- monoclinic Nb4IrPd3Si4 (Pm, #6), Mo_Nb (site 3 of 4), 1 of 8 replaced: hybrid DFT (HSE06) substitutional energy 1.14 eV